First-principles data

Formula & Space group & Functional & Remark & Bulk/shear modulus ratio & Longitudinal sound velocity [km/s] & Transverse acoustic velocity [km/s] & Average sound velocity [km/s] & θD [K] & κ_min [W/m-K] \\
\hline
Rb₄P₂S₆·6H₂O & No. 14 & r²SCAN & - & 1.90 & 3.48 & 1.94 & 2.16 & 254 & 0.64 \\
AgAs₄Ca₂Ni₃ & No. 115 & r²SCAN & metallic, and in good metals electrons carry most of the heat & 2.66 & 4.84 & 2.42 & 2.72 & 313 & 0.81 \\
B₄TaTi₂ & No. 71 & r²SCAN & metallic, and in good metals electrons carry most of the heat & 1.11 & 8.58 & 5.49 & 6.03 & 838 & 2.4 \\
Au₂CaIn₂Mg₂ & No. 166 & r²SCAN & metallic, and in good metals electrons carry most of the heat & 2.07 & 3.42 & 1.85 & 2.07 & 218 & 0.50 \\
As₂BaGa₂O₇ & No. 155 & r²SCAN & - & 3.29 & 4.64 & 2.16 & 2.43 & 280 & 0.74 \\
Ca₂Ge₄MnRh₃ & No. 115 & r²SCAN & metallic, and in good metals electrons carry most of the heat & 3.47 & 4.72 & 2.15 & 2.43 & 275 & 0.73 \\
potassium trichlorocuprate(I) & No. 62 & r²SCAN+rVV10 & - & 1.94 & 3.95 & 2.18 & 2.43 & 248 & 0.54 \\
Cu₄Ga₃SnY₂ & No. 115 & r²SCAN & metallic, and in good metals electrons carry most of the heat & 2.37 & 4.67 & 2.43 & 2.72 & 311 & 0.78 \\
rhombohedral zinc orthogermanate & - & r²SCAN & - & 4.09 & 5.83 & 2.50 & 2.83 & 356 & 1.1 \\
B₂RuV & No. 26 & r²SCAN & metallic, and in good metals electrons carry most of the heat & 1.97 & 7.79 & 4.29 & 4.78 & 676 & 2.1 \\
Cr₃Hf₂Mn & No. 12 & r²SCAN & metallic, and in good metals electrons carry most of the heat & 1.34 & 4.49 & 2.74 & 3.03 & 358 & 0.88 \\
CoO₁₄S₂Sm₂Te₂ & No. 2 & r²SCAN+U & - & 1.86 & 3.95 & 2.21 & 2.46 & 303 & 0.80 \\